{"compound": "MoO3-II", "space_group": "P21/m", "system": "+3% shear strain between [100] and [010]", "experimental value": "unstrained MoO3 (Pnma): refractive index 2.3", "method": "DFT (r2SCAN)", "onset of the high-absorption region (α ≥ 10/μm) [eV]": 3.371, "R at 589 nm [%]": 20.53, "real refractive index (589 nm)": 2.657, "extinction coefficient k at 589 nm": 0.000, "real refractive index (193 nm)": 1.604, "extinction coefficient k at 193 nm": 1.304}
{"compound": "hexagonal AlB2P3", "space_group": "P63mc, hexagonal", "method": "DFT (r2SCAN)", "atomic volume [Å³ per atom]": 14.4}
{"compound": "Y6Fe4AgAu", "space_group": "I4/mmm", "method": "DFT-PBEsol", "calculated E_g [eV]": 0.00}
{"compound": "monoclinic PdSi2", "space_group": "C2/m, monoclinic", "method": "DFT-PBEsol", "atomic volume [Å³ per atom]": 15.4}